{"formula": "monoclinic ThKCl5", "sg": "C2/c", "xc": "HSE06", "computed direct gap Eg^dir [eV]": 5.89, "computed Eg^SOC [eV]": 5.80, "computed spin-orbit-corrected direct band-gap energy [eV]": 5.81}